Computed values

Q: What does r²SCAN give for Al-adsorbed hcp Ru(11-20) surface with one Al adatom per surface cell (80 Å² surface supercell) (remark: not checked against measurements)?
A: The k∥-conserving fraction of electron reflection is 0.68 and the electron interband reflection coefficient is 0.49.